diamond-cubic germanium, H_i center, at the measured lattice, charge 0, spin 1/2, about D3d symmetry, nucleus: Ge with 4 Ge at 2.43 to 2.45 Å, 3.71 Å from the atom with the most spin, mean of 6 alike by PBEsol on HSE06 geometries (remark: this charge is never the stable one; probably depends on the cell's size; the isotropic part lacks core polarization) => ⁷³Ge isotropic HF parameter a -10.1 MHz, ⁷³Ge axial hyperfine parameter b (defined by A∥ = a + 2b) 0.08 MHz